Calculated properties

r2SCAN+SOC gives the Y$_{\mathrm{La}}$ defect in intermetallic LaIrAl$_{6}$ [P4/mmm, #123] (1/4 substitution) a substitution energy of 0.48 eV.
PBEsol predicts that intermetallic Hf$_{2}$Ga$_{2}$Al [Fdd2, #43] has a volume of 17.2 Å³/atom.
r2SCAN gives the Va$_{\mathrm{Sr}}^{0}$ defect in strontium bismuth fluoride Sr$_{2}$BiF$_{2}$ [I4/mmm, #139] (periodic cell with 25 atoms) a mean outward shift of the defect site's first shell of neighbours of 0.145 Å and a largest shift of a host atom of 0.323 Å.
PBEsol gives the (1 0 0) surface plane of vanadium cobalt germanide VCoGe [Pnma, #62] (11.9 Å thin film) a work function of 4.12 eV.